Calculated properties

According to r²SCAN+rVV10, a-Si36.6B2.5Ca2.1O18.8N40 (remark: a learned potential made the glass) has an average Born effective charge of B of 2.05 e, an average Born effective charge of Ca of 2.43 e, an average Born effective charge of N of -2.27 e, an average Born effective charge of O of -1.92 e and an average Born effective charge of Si of 3.21 e.

According to r²SCAN with HSE06's shift, amorphous boron silicon oxide (B0.61Si0.39O1.695) (remark: a learned potential made the glass) has a theoretical optical band gap (Tauc) of 8.096 eV and an index of refraction (n) for 633 nm light of 1.454.